Simulation summary

Formula & Case & Functional & Remark & Adsorption energy before reaction (negative if bound) [eV] & Reaction energy (from the separated reactants to the product) [eV] \\
\hline
Si(110), with one H on each top Si atom & etch step (*Si)(*SiH)2SiH + H2O(g) → (*SiH)2SiH(OH) + *SiH (H2O breaking the Si-Si back bond), 1.25 nm² cell & rev-vdW-DF2//r2SCAN+rVV10 & not checked against measurements & -0.13 & -0.16 \\